First-principles data

Within PBEsol+DMFT, HfTiSe$_{2}$Te$_{2}$ [P2/m, monoclinic] is found to have a calculated band gap of 0.0 eV.
Within r²SCAN, LiBeZrAu [F$\bar{4}$3m, cubic] is found to have a calculated band gap of 1.1 eV.
Ga3AlN4 [P3m1] (+2.4% biaxial strain in the (0001) plane) was studied in HSE, where its calculated band gap equals 3.4 eV. Experiment gives Al0.25Ga0.75N (alloy) an optical gap of 4.2 eV (film, nanostructure, 10 K, approximate absorption edge, waveguide layer in GaN quantum dot heterostructure, photoluminescence excitation).
BaAl$_{2}$ [Fd$\bar{3}$m, cubic] was studied in DFT-LDA, where its calculated band gap equals 0.0 eV.
Within HSE, CdZn$_{5}$S$_{6}$ [P$\bar{4}$m2, tetragonal] is found to have a calculated band gap of 3.0 eV.
BSi$_{2}$Bi [I$\bar{4}$2d, tetragonal] was studied in HSE, where its calculated band gap equals 0.0 eV.
Within HSE, Sc$_{3}$Ni$_{6}$Zn$_{2}$In [Immm, orthorhombic] is found to have a calculated band gap of 0.0 eV.
Within HSE, Sr2ScTaO6 [P4/mmm] is found to have a calculated band gap of 4.5 eV.
Rb$_{2}$LuAgCl$_{6}$ [Fm$\bar{3}$m, cubic] was studied in SCAN0, where its calculated band gap equals 6.2 eV.
Within r²SCAN, Ni2PtAg3Bi6 [R-3] (+1% biaxial strain in the (0001) plane, other dimensions held) is found to have a calculated band gap of 0.0 eV.
BaSbAsO6 [P312] was studied in HSE, where its calculated band gap equals 5.0 eV.
Within TM, Sr$_{3}$ZnN$_{2}$O [P4/mmm, tetragonal] (on the lattice of Ba3ZnN2O) is found to have a calculated band gap of 0.5 eV.
Within HSE, Sc4PdAg [Cmmm] is found to have a calculated band gap of 0.0 eV.
CsNbI$_{6}$ [R$\bar{3}$m, rhombohedral] was studied in DD-r2SCANH, where its calculated band gap equals 1.6 eV.
Within HSE, KLa$_{2}$NbO$_{6}$ [C2/m, monoclinic] (+3% biaxial strain in the (010) plane) is found to have a calculated band gap of 5.2 eV.
HfZrSe$_{2}$Te$_{2}$ [P$\bar{3}$m1, trigonal] (+1% biaxial strain in the (0001) plane, other dimensions held) was studied in HSE06+D3(BJ), where its calculated band gap equals 0.0 eV.